Simulation summary

Sc4NCl6 in No. 55 by r2SCAN+rVV10 => least plasma energy over polarisations 0.50 eV, share of sunlight that a flat surface absorbs 70 %, plasmonic quality −ε1/ε2 at 633 nm 0.00, reflectance at 633 nm 29 %, transmittance of daylight through a film 10 nm thick 54 %, contrast of the reflectance between polarisations at 633 nm 25 points
half-Heusler LiAuSb by r2SCAN meta-GGA => least plasma energy over polarisations 6.34 eV, share of sunlight that a flat surface absorbs 35 %, plasmonic quality −ε1/ε2 at 633 nm 2.00, reflectance at 633 nm 74 %, transmittance of daylight through a film 10 nm thick 74 %, contrast of the reflectance between polarisations at 633 nm 0 points
Dy2Sc2S5 in No. 12 by r2SCAN meta-GGA => least plasma energy over polarisations 3.28 eV, share of sunlight that a flat surface absorbs 60 %, transmittance of daylight through a film 200 nm thick 17 %, ratio of the second-greatest to the greatest of the three principal plasma energies 0.76
CaTl2 in No. 194, wavelength: 633, thickness: 10 by r2SCAN meta-GGA => least plasma energy over polarisations 2.72 eV, reflectance at 633 nm 68 %, plasmonic quality −ε1/ε2 at 633 nm 0.25, lightness L* 86, redness a* 0.00, yellowness b* 1
ScAgSb2 in No. 129, wavelength: 1550, thickness: 10 by DFT (PBEsol) => least plasma energy over polarisations 3.32 eV, ratio of the second-greatest to the greatest of the three principal plasma energies 1
Hg3I in Cmmm by r2SCAN+rVV10 => least plasma energy over polarisations 1.66 eV, share of sunlight that a flat surface absorbs 54 %, plasmonic quality −ε1/ε2 at 633 nm 0.00, reflectance at 633 nm 48 %, transmittance of daylight through a film 10 nm thick 23 %, contrast of the reflectance between polarisations at 633 nm 13 points
Sc2HfSe4 in No. 11, wavelength: 633, thickness: 200 by r2SCAN+rVV10 => least plasma energy over polarisations 1.76 eV, ratio of the second-greatest to the greatest of the three principal plasma energies 0.79, width of the clear window above the lowest plasmon 0.00 eV, reflectance at 633 nm 21 %, plasmonic quality −ε1/ε2 at 633 nm 0.00, lightness L* 55
LiCa2CuSb4 in No. 6 by r2SCAN+rVV10 => least plasma energy over polarisations 2.57 eV, share of sunlight that a flat surface absorbs 46 %, plasmonic quality −ε1/ε2 at 633 nm 0.50, reflectance at 633 nm 54 %, transmittance of daylight through a film 10 nm thick 45 %, contrast of the reflectance between polarisations at 633 nm 42 points
PtGaO2 in No. 166 by r2SCAN+rVV10 => least plasma energy over polarisations 0.49 eV, share of sunlight that a flat surface absorbs 54 %, plasmonic quality −ε1/ε2 at 633 nm 0.00, reflectance at 633 nm 36 %
CaRh6P4 in No. 187, wavelength: 633, thickness: 10 by r2SCAN meta-GGA => least plasma energy over polarisations 2.85 eV
YRu2As2 in No. 139, wavelength: 633, thickness: 10 by DFT (PBEsol) => least plasma energy over polarisations 3.27 eV, ratio of the second-greatest to the greatest of the three principal plasma energies 0.63, reflectance at 633 nm 47 %, plasmonic quality −ε1/ε2 at 633 nm 0.00, lightness L* 72, redness a* 1
CsRbAu in No. 63 by r2SCAN meta-GGA => least plasma energy over polarisations 1.75 eV, share of sunlight that a flat surface absorbs 69 %, transmittance of daylight through a film 200 nm thick 2 %, ratio of the second-greatest to the greatest of the three principal plasma energies 0.79
Mg3Pd4Sb4 in No. 215, wavelength: 633, thickness: 10 by DFT (PBEsol) => least plasma energy over polarisations 5.40 eV, width of the clear window above the lowest plasmon 0.00 eV, reflectance at 633 nm 79 %, plasmonic quality −ε1/ε2 at 633 nm 2.61, lightness L* 73, redness a* 36
Ba2TiNbO6 in No. 225 by r2SCAN meta-GGA => least plasma energy over polarisations 3.43 eV, share of sunlight that a flat surface absorbs 63 %, transmittance of daylight through a film 200 nm thick 71 %
RbSc4Se5 in R3m by r2SCAN+rVV10 => least plasma energy over polarisations 0.76 eV, share of sunlight that a flat surface absorbs 59 %, plasmonic quality −ε1/ε2 at 633 nm 0.00, reflectance at 633 nm 9 %, transmittance of daylight through a film 200 nm thick 11 %, contrast of the reflectance between polarisations at 633 nm 4 points
K3Na2Hg3 in P63/mcm by r2SCAN meta-GGA => least plasma energy over polarisations 2.83 eV, share of sunlight that a flat surface absorbs 29 %, plasmonic quality −ε1/ε2 at 633 nm 2.15, reflectance at 633 nm 78 %, transmittance of daylight through a film 10 nm thick 65 %, contrast of the reflectance between polarisations at 633 nm 12 points